Simulation summary

Compound & Space group & Case & Functional & Remark & Result \\
\hline
tetragonal rutile SnO$_{2}$ & - & Ga$_{Sn}$-Sb$_{Sn}$ associate, charge +1, spin 1/2, about Cs symmetry, nucleus: O with 1 Ga at 1.99 Å and 2 Sn at 2.07 Å, 2.8 Å from the atom with the most spin, mean of 2 alike & PBEsol on HSE06 geometries & - & ¹⁷O isotropic hyperfine coupling constant -1.94 MHz; A$_{dip}$(¹⁷O) (A∥ = A$_{iso}$ + 2A_dip) -8.66 MHz; electric quadrupole interaction constant eQV_zz/h of O-17 5.71 MHz; net spin within the atom's Voronoi cell 0.056 electrons \\
α-Al$_{2}$O$_{3}$ & R$\bar{3}$c & Ru$_{Al}$ defect, charge 0, spin 1/2, about C3 symmetry, nucleus: O with 3 Al at 1.82 to 1.96 Å and 1 Ru at 2.01 Å, 2.01 Å from the atom with the most spin, mean of 3 alike & HSE06 & - & ¹⁷O isotropic hyperfine coupling constant -2.88 MHz; A$_{dip}$(¹⁷O) (A∥ = A$_{iso}$ + 2A_dip) -5.16 MHz; electric quadrupole interaction constant eQV_zz/h of O-17 -3.00 MHz; η 0.87; net spin within the atom's Voronoi cell 0.028 electrons; local p-channel spin population (PAW-sphere projection) 0.014 electrons \\
monoclinic HfO2 & P21/c & Si on Hf's site next to interstitial Cu, charge 0, spin 1/2, about C1 symmetry, nucleus: O with 1 Cu at 2.08 Å and 3 Hf at 2.11 to 2.17 Å, 2.08 Å from the atom with the most spin & DD-PBE0 on HSE06 geometries & - & ¹⁷O isotropic hyperfine coupling constant -51.5 MHz; A$_{dip}$(¹⁷O) (A∥ = A$_{iso}$ + 2A_dip) -7.60 MHz; net spin within the atom's Voronoi cell 0.053 electrons \\
ordered Hf$_{0.5}$Zr$_{0.5}$O$_{2}$ & Pc & Mg$_{Hf}$-W$_{Hf}$ associate, polar orthorhombic phase, Hf and Zr in alternate (001) planes, charge -1, spin 1/2, about C1 symmetry, nucleus: O with 1 W at 1.95 Å, 1 Zr at 2.21 Å and 1 Hf at 2.24 Å, 1.95 Å from the atom with the most spin & PBEsol on HSE06 geometries & - & ¹⁷O isotropic hyperfine coupling constant 2.09 MHz; A$_{dip}$(¹⁷O) (A∥ = A$_{iso}$ + 2A_dip) -8.37 MHz; electric quadrupole interaction constant eQV_zz/h of O-17 3.34 MHz; net spin within the atom's Voronoi cell 0.064 electrons \\
anatase TiO2 & I41/amd & Y on Ti's site next to Y on Ti's site, charge -1, spin 1/2, about C1 symmetry, nucleus: O with 3 Ti at 1.91 to 2.01 Å, 2.59 Å from the atom with the most spin & HSE06 & - & ¹⁷O isotropic hyperfine coupling constant -13.7 MHz; A$_{dip}$(¹⁷O) (A∥ = A$_{iso}$ + 2A_dip) -8.49 MHz; electric quadrupole interaction constant eQV_zz/h of O-17 1.27 MHz; η 0.85; net spin within the atom's Voronoi cell 0.048 electrons; s-orbital spin population in the atom's PAW sphere 0.002 electrons \\
monoclinic Ga$_{2}$O$_{3}$ & - & Ti$_{Ga}$-O$_{i}$ associate, charge 0, spin 1/2, on the Ga site with 6 O at a mean 2.00 Å, about C1 symmetry, nucleus: O with 2 Ga at 1.88 to 1.94 Å, 1 Ti at 1.95 Å and 1 O at 1.97 Å, 1.97 Å from the atom with the most spin & PBEsol on HSE06 geometries & this charge is never the stable one & ¹⁷O isotropic hyperfine coupling constant -41.6 MHz; A$_{dip}$(¹⁷O) (A∥ = A$_{iso}$ + 2A_dip) -52.7 MHz; electric quadrupole interaction constant eQV_zz/h of O-17 -2.31 MHz; net spin within the atom's Voronoi cell 0.310 electrons \\
α-quartz SiO$_{2}$ & P3$_{2}$21 & Al$_{Si}$-S$_{O}$ associate, charge +2, spin 1/2, about C1 symmetry, nucleus: O with 2 Si at 1.59 to 1.64 Å, 3.9 Å from the atom with the most spin & DD-PBE0 on HSE06 geometries & - & ¹⁷O isotropic hyperfine coupling constant -2.81 MHz; A$_{dip}$(¹⁷O) (A∥ = A$_{iso}$ + 2A_dip) -0.59 MHz; electric quadrupole interaction constant eQV_zz/h of O-17 -5.79 MHz; net spin within the atom's Voronoi cell 0.003 electrons \\
zircon (ZrSiO$_{4}$) & - & Al$_{Si}$-N$_{O}$ associate, charge +3, spin 1/2, about C1 symmetry, nucleus: O with 1 Si at 1.63 Å and 2 Zr at 2.16 to 2.23 Å, 3.17 Å from the atom with the most spin & PBEsol on HSE06 geometries & - & ¹⁷O isotropic hyperfine coupling constant -1.40 MHz; A$_{dip}$(¹⁷O) (A∥ = A$_{iso}$ + 2A_dip) -1.15 MHz; electric quadrupole interaction constant eQV_zz/h of O-17 -2.16 MHz; net spin within the atom's Voronoi cell 0.007 electrons \\
tetragonal HfSiO$_{4}$ & I4$_{1}$/amd & P$_{Si}$-Si$_{Hf}$ associate, charge 0, spin 1/2, about C1 symmetry, nucleus: O with 1 Si at 1.59 Å and 1 Hf at 2.09 Å, 2.69 Å from the atom with the most spin & r²SCAN on HSE06 geometries & in a test radical the isotropic part was over 25% off the all-electron value & ¹⁷O isotropic hyperfine coupling constant -60.3 MHz; A$_{dip}$(¹⁷O) (A∥ = A$_{iso}$ + 2A_dip) -5.11 MHz \\
tetragonal GeO$_{2}$ & - & Ru$_{Ge}$ defect, charge +1, spin 3/2, about D2h symmetry, nucleus: O with 2 Ge at 1.89 Å and 1 Ru at 1.94 Å, 1.94 Å from the atom with the most spin, mean of 2 alike & r²SCAN on HSE06 geometries & in a test radical the isotropic part was over 25% off the all-electron value & ¹⁷O isotropic hyperfine coupling constant -3.42 MHz; A$_{dip}$(¹⁷O) (A∥ = A$_{iso}$ + 2A_dip) -4.13 MHz \\
monoclinic ZrO$_{2}$ & - & Fe$_{Zr}$ defect, charge -2, spin 2, about C1 symmetry, nucleus: O with 3 Zr at 2.11 to 2.21 Å and 1 Fe at 2.24 Å, 2.24 Å from the atom with the most spin, mean of 2 alike & PBEsol on HSE06 geometries & - & ¹⁷O isotropic hyperfine coupling constant -7.80 MHz; A$_{dip}$(¹⁷O) (A∥ = A$_{iso}$ + 2A_dip) -1.47 MHz; electric quadrupole interaction constant eQV_zz/h of O-17 -0.86 MHz; net spin within the atom's Voronoi cell 0.038 electrons \\
MgO & - & B$_{Mg}$-v$_{O}$ associate, charge +2, spin 1/2, about Cs symmetry, nucleus: O with 6 Mg at 2.07 to 2.15 Å, 3.69 Å from the atom with the most spin & HSE06 & - & ¹⁷O isotropic hyperfine coupling constant -18.5 MHz; A$_{dip}$(¹⁷O) (A∥ = A$_{iso}$ + 2A_dip) -2.88 MHz; electric quadrupole interaction constant eQV_zz/h of O-17 -0.55 MHz; η 0.11; net spin within the atom's Voronoi cell 0.019 electrons; s-orbital spin population in the atom's PAW sphere 0.002 electrons \\
bixbyite In$_{2}$O$_{3}$ & - & Zn$_{In}$-Zr$_{In}$ associate, charge +1, spin 1/2, on the In site with 6 O at a mean 2.19 Å and the In site with 6 O at a mean 2.19 Å, about C1 symmetry, nucleus: O with 4 In at 2.15 to 2.27 Å, 2.66 Å from the atom with the most spin & HSE06 & - & ¹⁷O isotropic hyperfine coupling constant -12.5 MHz; A$_{dip}$(¹⁷O) (A∥ = A$_{iso}$ + 2A_dip) -14.5 MHz; electric quadrupole interaction constant eQV_zz/h of O-17 -1.19 MHz; η 0.51; net spin within the atom's Voronoi cell 0.081 electrons; s-orbital spin population in the atom's PAW sphere 0.002 electrons \\
Si2N2O & Cmc21 & Cr on Si's site, charge -2, spin 2, about C1 symmetry, nucleus: O with 1 Si at 1.58 Å and 1 Cr at 1.90 Å, 1.9 Å from the atom with the most spin & HSE06 & - & ¹⁷O isotropic hyperfine coupling constant 1.50 MHz; A$_{dip}$(¹⁷O) (A∥ = A$_{iso}$ + 2A_dip) 1.42 MHz; electric quadrupole interaction constant eQV_zz/h of O-17 -2.50 MHz; η 0.43; net spin within the atom's Voronoi cell 0.073 electrons; s-orbital spin population in the atom's PAW sphere -0.001 electrons \\
antiferrodistortive SrTiO$_{3}$ & - & Zn$_{Ti}$ defect, charge -1, spin 1/2, about C1 symmetry, nucleus: O with 2 Ti at 1.98 to 2.10 Å and 3 Sr at 2.70 to 2.80 Å, 2.34 Å from the atom with the most spin & DD-PBE0 on HSE06 geometries & this charge is never the stable one; some of the distortion may be the host's own & ¹⁷O isotropic hyperfine coupling constant -41.7 MHz; A$_{dip}$(¹⁷O) (A∥ = A$_{iso}$ + 2A_dip) -64.4 MHz; electric quadrupole interaction constant eQV_zz/h of O-17 -6.68 MHz; net spin within the atom's Voronoi cell 0.409 electrons \\